According to GGA-PBEsol, a Ge atom occupying a Si lattice site (site 3 of 6) in Ti$_2$ZrNbSi$_8$ (Cm, #8) (substituted fraction x = 1/32) has a density of electronic states g(E) within roughly 0.4 eV on either side of the Fermi level of 0.341 states/eV per atom.
At the HSE06@PBE level, the (10-10) surface of NaLaTe2 (R-3m) (6.6 Å film) shows an IP of 4.67 eV.
At the GGA-PBEsol level, a (001) film of NiCu (~8 Å thick ({311} of the parent cubic lattice)) shows a workfunction of 4.80 eV.
At the PBE+D3(BJ) level, ordered AgAl$_{0.25}$Ga$_{0.75}$OSe (R3m, #160) shows a formation energy from the elements of -0.62 eV/atom.
According to GGA-PBEsol, an O atom occupying a N lattice site (next to 1 Al and 3 Ga) in ordered Ga$_{1.5}$Al$_{0.5}$NP (P3m1, #156) (substituted fraction x = 1/8) has a lattice parameter a of 3.541 Å, a lattice parameter c of 11.56 Å, a mean dopant-site bond length (CN = 4) of 2.140 Å and a relative change in mean atomic volume of 1.464 %.
According to GGA-PBEsol, a neutral Si-on-Ni antisite in CoNi2Si6 (P-3m1) (36-atom cell, from the pure elements) (remark: doubtful) has an E$_{form}$ of 3.22 eV.
At the HSE06@PBE level, a (110)-oriented surface of zinc-blende SiC (H-terminated 6.2 Å slab) shows an IP of 5.77 eV.
In experiments on Ga0.75Al0.25As (alloy, F-43m), the band gap is 1.81 eV (film, 300 K, direct, reflectivity). At the HSE06 hybrid DFT level, ordered Ga$_{0.75}$Al$_{0.25}$As (Amm2, #38) shows a calculated widest band gap in the vicinity of the Fermi level of 1.517 eV and a calculated HOMO-LUMO gap of 1.517 eV.
According to rev-vdW-DF2, TiPtS$_2$Se$_2$ (P$\bar{3}$m1, #164) has a lattice parameter a of 3.584 Å and a lattice parameter c of 10.95 Å.
At the SevenNet-l3i5 (machine-learned potential) level, a neutral La antisite on the Y site in LaYAl$_2$O$_6$ (R32, #155) (40-atom cell, chemical potentials of the pure elements) shows an E$_{form}$ of -0.15 eV.
According to PBE0@PBE, a neutral O monovacancy (site 4 of 6) in ordered Hf$_{0.75}$Zr$_{0.25}$O$_2$ (Amm2, #38) (24-site supercell) has a calculated widest band gap in the vicinity of the Fermi level of 3.535 eV and a calculated HOMO-LUMO gap of 2.914 eV.
According to MACE-MPA-0+D3(BJ) (machine-learned potential), a neutral W antisite on the Mo site (site 1 of 2) in ordered W$_{0.25}$Mo$_{0.75}$S$_{1.5}$Se$_{0.5}$ (P$\bar{6}$m2, #187) (36-atom cell, chemical potentials of the pure elements) has an E$_{form}$ of 0.12 eV.